Within r2SCAN, BaAuO2 (P63/mmc) is found to have a V/N of 23.3 Å3/atom.
ordered Si₀.₂₅Ge₀.₇₅O₂ (C2/m) was studied in HSE06+BSE, where its index of refraction at 589 nm (excitons included) equals 1.935.
GaFeMn₂ (P4/mmm) was studied in MACE-MPA-0 (machine-learned potential), where its bulk modulus B_0 equals 133 GPa.
Mo2GaC (P-6m2) was studied in r2SCAN, where its ρ_ab (phonon-limited, 300 K) equals 24.04 μΩ cm, its c-axis ρ_e-ph at room temperature equals 62.05 μΩ cm, its dimensionless electron–phonon coupling λ_el-ph equals 0.615 and its electron mean free path at room temperature equals 4.289 nm.
Within r2SCAN, TlIO₃ (R3m) is found to have a V/N of 18.6 Å3/atom.
SnIrCoMn (Pmmm) was studied in MS-B86bl (remark: doubtful: it relaxed to a cell whose proportions differ from the given one's by over 8%), where its N(E) within ~0.2 eV of E_F equals 0.383 states/eV per atom, its average Fermi velocity equals 3.595 10⁵ m/s, its spin polarization near the Fermi level equals 50.03 % and its highest spin magnetic moment among all atomic sites equals 3.601 μB.
Within HSE06, TiZr₂TaN₂ (Amm2) is found to have a N(E) within ~0.2 eV of E_F of 0.333 states/eV per atom.
AlSiTe₃ (P3̄1m) was studied in rVV10 (remark: without LO-TO splitting), where its highest-frequency Γ mode without LO–TO splitting equals 476 1/cm.
ordered GaP₀.₁₂₅As₀.₇₅Sb₀.₁₂₅ (R3m) was studied in PBEsol, where its G_VRH equals 40.61 GPa, its Young's modulus (Voigt–Reuss–Hill average) equals 101.4 GPa, its elastic stiffness c11 equals 127.2 GPa, its elastic stiffness c12 equals 41.31 GPa, its elastic stiffness c13 equals 32.77 GPa and its elastic stiffness c33 equals 137.8 GPa.
Within HSE06+D3(BJ), AlZnCl₄ (P1̄) is found to have a V/N of 25.5 Å3/atom.
ZrVBr6 (P-31m) was studied in r2SCAN+D3(BJ)-ATM, where its calculated electronic band gap equals 1.20 eV.
TiOsAl2 (F-43m) was studied in PBEsol, where its CBM effective mass equals 0.36 m₀.